First-principles data

formula	system	method	remark	result
amorphous Si$_3$N$_4$ with 4.3 NH$_2$ and 4.3 NH per 100 Å² of surface	reaction Mo(CO)6 → Mo(CO)5* + CO at a full inhibitor layer of butylamine (bound by BuNH2 → C4H11N*; 1.7 per nm²), 1.16 nm² of surface per supercell	rev-vdW-DF2//r2SCAN+rVV10	not checked against measurements; its edge-sharing tetrahedra may be unusually reactive; one patch of a glass that a learned potential made; the reference layer relaxed to a lower form; the slab has a lower form	transition-state energy relative to the separated reactants 0.60 eV; activation barrier relative to the adsorbed state 1.07 eV; ΔE‡ shift of the TS level by the inhibitor (inhibited − uninhibited, best site on each) -0.06 eV; energy of the adsorbed products relative to the separated reactants -0.11 eV; ΔE, separated reactants → separated products 0.11 eV
bare W(110)	reaction [C2H3O2]* + Hf(OtBu)4 → OtBu* + [C2H3O2]Hf(OtBu)3* (Hf(OtBu)4 = tetrakis(tert-butoxo)hafnium) at a full inhibitor layer of acetic acid (bound by AcOH → C2H3O2* + ½ H2; 7.4 per nm²), 1.48 nm² cell	r2SCAN+rVV10	not checked against measurements; a surface atom is drawn up, over an unknown barrier; from a constrained structure, not a true saddle	transition-state energy relative to the separated reactants 7.71 eV; activation barrier relative to the adsorbed state 8.46 eV
clean GaAs(001)-β2(2×4)	reaction AsH3(g) → AsH2* + H* (dissociative adsorption) at the two atoms of one dimer (bare As and bare As), dimer of the uppermost layer, lateral cell area of 2.55 nm²	rev-vdW-DF2//r2SCAN+rVV10	r2SCAN+rVV10 missed its lab check on barriers; a higher saddle may lie on the way	transition-state energy relative to the separated reactants 1.48 eV; barrier for the reverse reaction 0.40 eV
bare Cu(111) surface	reaction Zr(NMe2)4 → Zr(NMe2)3* + NMe2* (Zr(NMe2)4 = tetrakis(dimethylamido)zirconium) at a full inhibitor layer of acetylacetone (enol) (bound by Hacac → C5H7O2* + ½ H2; 2.7 per nm²), less one molecule per cell,, 1.48 nm² of surface per supercell	r2SCAN+rVV10	not checked against measurements; the inhibitors move aside, over an unknown barrier	transition-state energy relative to the separated reactants -0.73 eV; activation barrier relative to the adsorbed state 0.47 eV; ΔE‡ shift of the TS level by the inhibitor (inhibited − uninhibited, best site on each) 0.77 eV; energy of the adsorbed products relative to the separated reactants -0.87 eV
model SiOCH: methylated a-SiO$_2$, 2.8 Si-CH$_3$ nm⁻², 1.4 OH nm⁻²	reaction O-H* + Si(nPr)(OMe)3 → O-Si(nPr)(OMe)2* + MeOH (Si(nPr)(OMe)3 = trimethoxy(propyl)silane), 1.45 nm² of surface per supercell	ωB97M-V//r2SCAN+rVV10 with a CCSD(T) cluster correction	r2SCAN+rVV10 missed its lab check on barriers; one patch of a glass that a learned potential made; the saddle covers only part of the step; the slab may have a lower form	transition-state energy relative to the separated reactants 0.19 eV
hydroxylated m-ZrO$_2$($\bar{1}$11), bridging OH coverage 4.5 nm⁻²	reaction O-H* + MoCl5 → O-MoCl4* + HCl at a full inhibitor layer of acetylacetone (enol) (bound by Hacac + OH* → C5H7O2* + H2O; 3.0 per nm²), 1.33 nm² of surface per supercell	rev-vdW-DF2//r2SCAN+rVV10	not checked against measurements; an unconfirmed saddle	transition-state energy relative to the separated reactants 1.49 eV; ΔE‡ shift of the TS level by the inhibitor (inhibited − uninhibited, best site on each) 3.19 eV
amorphous Al2O3	reaction Al-O + NH3 → Al-NH2 + H-O of one molecule with one Al-O bond, at one 1.82 Å bond picked as typical, with the attacked Al bonded to 5 O, and the leaving O to 3 Al at angles of 118° and 132° to the bond	r2SCAN on r2SCAN+rVV10 geometries	barely checked against measurements; a learned potential made the glass; other bonds change too; probably about 0.2 eV too low, to judge by coupled cluster on molecules; the search is unsure in glasses with a metal; the attacked bond doesn't fully break	E$_{TS}$ (vs. free gas + empty glass) 2.78 eV
Si$_{44}$N$_{62}$H$_{26}$ model of a-SiN:H with 20% hydrogen content	reaction Si-N + H2 → Si-H + H-N of one molecule with one Si-N bond, a single typical 1.71 Å bond between the attacked Si (bound to 4 N) and the leaving N (bound to 3 Si, angles to the bond 117° and 126°)	PBE0-D3(BJ) on r2SCAN+rVV10 geometries	barely checked against measurements; the glass is a bond-switching model; probably about 0.2 eV too low, to judge by coupled cluster on molecules; the attacked bond doesn't fully break	E$_{TS}$ (vs. free gas + empty glass) 2.47 eV; activation energy E$_a$ from the lowest-energy pre-reaction state at the bond 2.44 eV
bare Mo(110) surface	reaction MoO2Cl2 → MoO2Cl2* (between the inhibitors) at a full inhibitor layer of pivalic acid (bound by tBuCOOH → C5H9O* + O* + ½ H2; 2.6 per nm²), 1.54 nm² of surface per supercell	rev-vdW-DF2//r2SCAN+rVV10	not checked against measurements; the inhibitors move aside, over an unknown barrier; the top may be a constrained point on the way into the layer	transition-state energy relative to the separated reactants 0.04 eV; activation barrier relative to the adsorbed state 0.39 eV
clean TiN (100) facet	reaction TiCl4 → TiCl3* + Cl* at a full inhibitor layer of butanethiol (bound by BuSH → C4H9S* + ½ H2; 5.6 per nm²), 1.78 nm² of surface per supercell	optB88-vdW//r2SCAN+rVV10	not checked against measurements; from a constrained structure, not a true saddle; the inhibitors move aside, over an unknown barrier; the reference layer relaxed to a lower form; the top may be a constrained point on the way into the layer	transition-state energy relative to the separated reactants 2.22 eV; ΔE‡ shift of the TS level by the inhibitor (inhibited − uninhibited, best site on each) 5.02 eV
phosphosilicate glass with one P to eight Si (modelled as Si32P4O74)	reaction P-O + H2 → P-H + H-O of one molecule with one P-O bond, at one 1.59 Å bond picked as typical, with the attacked P bonded to 4 O, and the leaving O to 2 P at an angle of 133° to the bond	rev-vdW-DF2 on r2SCAN+rVV10 geometries	barely checked against measurements; the glass is a bond-switching model; probably about 0.2 eV too low, to judge by coupled cluster on molecules; the highest of 2 saddles; the H passes by way of another atom; a higher saddle may lie on the way	E$_{TS}$ (vs. free gas + empty glass) 2.31 eV; activation energy E$_a$ from the lowest-energy pre-reaction state at the bond 2.38 eV
bare Ru(0001) surface	reaction Ru(EtCp)2 → C14H17Ru* + H* (by C-H scission; Ru(EtCp)2 = bis(ethylcyclopentadienyl)ruthenium) at a full inhibitor layer of hexamethyldisilazane (bound by SiMe3(NHSiMe3) → Si2C6H18N* + ½ H2; 1.9 per nm²), less one molecule per cell,, 1.57 nm² of surface per supercell	r2SCAN+rVV10	not checked against measurements; a higher saddle may lie on the way; other bonds change too	transition-state energy relative to the separated reactants -1.18 eV; ΔE‡ shift of the TS level by the inhibitor (inhibited − uninhibited, best site on each) 1.12 eV
amorphous HfO$_2$ surface with an OH density of 6.7 nm⁻²	reaction [C4H4N]* + HfCl4 → Cl* + [C4H4N]HfCl3 at a full inhibitor layer of pyrrole (bound by pyrrole + OH* → C4H4N* + H2O; 3.3 per nm²), 1.19 nm² of surface per supercell	ωB97M-V//r2SCAN+rVV10	not checked against measurements; from a constrained structure, not a true saddle; one patch of a glass that a learned potential made; the products lie above the transition state	transition-state energy relative to the separated reactants -0.65 eV
amorphous Si4O5N2	reaction Si-O + H2O → Si-OH + H-O of one molecule with one Si-O bond, mean over 3 typical bonds	rev-vdW-DF2 on r2SCAN+rVV10 geometries	barely checked against measurements; a learned potential made the glass; probably about 0.2 eV too low, to judge by coupled cluster on molecules; at some sites the attacked bond doesn't fully break; at some sites a higher saddle may lie on the way	E$_{TS}$ (vs. free gas + empty glass) 1.61 eV; activation energy E$_a$ from the lowest-energy pre-reaction state at the bond 1.90 eV
amorphous Si$_2$N$_2$O slab bearing NH$_2$ (1.7 nm⁻²), OH (3.4 nm⁻²) and NH (3.4 nm⁻²)	reaction N-H* + MoF6 → N-MoF5* + HF, 1.18 nm² of surface per supercell	r2SCAN+rVV10	this method missed its lab check on barriers; its edge-sharing tetrahedra may be unusually reactive; one patch of a glass that a learned potential made; the slab has a lower form	transition-state energy relative to the separated reactants -0.19 eV
OH-terminated a-WO$_3$ (4.1 OH/nm²) as a model for tungsten native oxide	reaction Mo(C6H6)2 → C12H11Mo* + H* (by C-H scission), 1.46 nm² of surface per supercell	HSE06-D3(BJ)//r2SCAN+rVV10	r2SCAN+rVV10 missed its lab check on barriers; a higher saddle may lie on the way; a lower path may exist; a structure isn't fully relaxed; its electronic state is in doubt; one patch of a glass that a learned potential made; the path was followed in a higher electronic state	transition-state energy relative to the separated reactants 0.33 eV
hydrogenated amorphous silicon carbide (a-SiC:H, 42 at.% H, Si$_{40}$C$_{44}$H$_{60}$ cell)	reaction Si-CH3 + NH3 → Si-NH2 + CH4 of one molecule with one Si-CH3 bond, at one 1.86 Å bond picked for a low product, with the attacked Si bonded to 4 C, and the leaving C to 3 H and 1 Si at angles of 107°, 113° and 114° to the bond	r2SCAN+rVV10	barely checked against measurements; the glass is a bond-switching model; probably about 0.2 eV too low, to judge by coupled cluster on molecules	E$_{TS}$ (vs. free gas + empty glass) 2.94 eV; activation energy E$_a$ from the lowest-energy pre-reaction state at the bond 2.55 eV
Cu$_2$O(100) with 5.6 bridging OH per 100 Å² (model for the native oxide on copper)	reaction [C4H9O3P]H* + MoCl5 → [C4H9O3P]MoCl4* + HCl at a full inhibitor layer of butylphosphonic acid (bound by BuPO3H2 + OH* → PC4H10O3* + H2O; 5.6 per nm²), less one molecule per cell,, 1.43 nm² of surface per supercell	rev-vdW-DF2//r2SCAN+rVV10	not checked against measurements; from a constrained structure, not a true saddle; the reference layer relaxed to a lower form; the true top may be higher	transition-state energy relative to the separated reactants 1.26 eV
amorphous TiO$_2$ surface with an OH density of 4.1 nm⁻²	reaction O-H* + Ru(EtCp)2 → O-Ru(EtCp)* + EtCpH (Ru(EtCp)2 = bis(ethylcyclopentadienyl)ruthenium) at a full inhibitor layer of butylphosphonic acid (bound by BuPO3H2 + OH* → PC4H10O3* + H2O; 3.4 per nm²), 1.46 nm² of surface per supercell	r2SCAN+rVV10	not checked against measurements; from a constrained structure, not a true saddle; its electronic state is in doubt; one patch of a glass that a learned potential made	transition-state energy relative to the separated reactants 7.84 eV; activation barrier relative to the adsorbed state 8.73 eV; ΔE‡ shift of the TS level by the inhibitor (inhibited − uninhibited, best site on each) 7.43 eV
amorphous SiOC (9 at.% C, no H, modeled as Si$_{42}$C$_{10}$O$_{64}$)	reaction Si-O + NH3 → Si-NH2 + H-O of one molecule with one Si-O bond, arithmetic mean across 3 typical bonds	r2SCAN+rVV10	barely checked against measurements; the glass is a bond-switching model; probably about 0.2 eV too low, to judge by coupled cluster on molecules; at some sites the attacked bond doesn't fully break	E$_{TS}$ (vs. free gas + empty glass) 1.52 eV